Computed values

When Bi3SbS6 [R-3m] (temperature: 900, bands: hse06, doping: 19) is calculated with Boltzmann transport at a constant relaxation time (r2SCAN's bands fitted to HSE06's, without spin-orbit coupling), the CRTA Seebeck coefficient α at n_h = 10¹⁹ cm⁻³ and T = 900 K is 496 uV/K, the conductivity effective mass m*_c for 10¹⁹ cm⁻³ p-type doping at 900 K is 2.53 m₀, the Fermi surface complexity factor at a hole concentration of 10¹⁹ cm⁻³ and 900 K is 0.5, the p-type PF_max (900 K, τ = 10 fs) is 14.7 μW/(cm K²), the peak thermoelectric power factor (PF) for holes along the most favourable axis at 900 K with a constant relaxation time of 10 fs is 18.8 μW/(cm K²) and the ratio of the maximum p-type power factor along the best axis to the worst-axis power factor at the same carrier concentration and 900 K is 2.8.